First-principles data

Compound, Case, Functional, Remark, Result
O vacancy at the 180° domain wall on (010) in polar orthorhombic (Pca2₁) HfO2, "with the tetragonal pattern kept and the polar layers in register, at +1% biaxial strain across the polar axis, charge 0, defect at (0.25, 0.75, 0.25) of the non-polar parent's cell, 3-fold O site, one defect per 53 Å² of wall, wall moving with oxygen staying in its cation tetrahedron", r2SCAN+rVV10, not checked against measurements, "easier-direction activation barrier for a domain-wall step across the defect 0.145 eV; energy barrier for the DW to step through the point defect, hard direction of motion 0.145 eV; Ea for domain-wall motion past the defect (overall, easy direction) 0.386 eV; overall energy barrier for the domain wall to pass the defect, harder direction 0.387 eV; domain-wall motion barrier without the defect, for the same wall area 0.315 eV"
OH-terminated α-cristobalite SiO2(101) with 4.9 single Si-OH groups per nm², "band of the O-H stretch of weakly hydrogen-bonded OH bonded to Si (the higher in wavenumber of 2 such; 2 modes per cell) at the reacting site before the step O-H* + HfCp(NMe2)3 → O-Hf(C5H5)(NMe2)2* + HNMe2, supercell cross-section 1.6 nm²", r2SCAN+rVV10, not checked against measurements, absolute IR intensity A per cell (E-field perpendicular to the surface) 7.8 km/mol